According to rev-vdW-DF2//r²SCAN+rVV10, the reaction Ru(tmm)(CO)3 → C7H5O3Ru* + H* (by C-H scission; Ru(tmm)(CO)3 = tricarbonyl(trimethylenemethane)ruthenium) at a full inhibitor layer of 3-hexyne (bound by hexyne → C6H9* + ½ H2; 3.2 per nm²) on bare Ru(0001) (1.57 nm² cell) (remark: not checked against measurements; the inhibitors move aside, over an unknown barrier) has a transition-state energy (relative to the separated reactants) of 1.72 eV, an activation barrier (from the adsorbed state) of 2.06 eV, a shift of the transition-state energy by the inhibitor (inhibited less uninhibited surface, each at its best site) of 4.75 eV and a reaction energy (from the separated reactants to the adsorbed products) of 0.87 eV.
According to r²SCAN+rVV10, Si2H6 adsorbed on dried amorphous SiO2, with strained, exposed Si and 1.4 free OH per nm² (coverage 0.69 per nm², intact) (remark: one small patch, and a learned potential made the glass; the surface is metastable, as it has a lower form; at best metastable, as a reacted form is lower in r2SCAN+rVV10) has a vacuum level shift on adsorption of -0.08 eV.